Simulation summary

WC gives SeTeZn2 in P-4m2 (remark: doubtful: it includes the strain energy of another functional's geometry) an enthalpy of mixing ΔH_mix from the F-43m end members ZnSe and ZnTe of 22.82 meV/atom.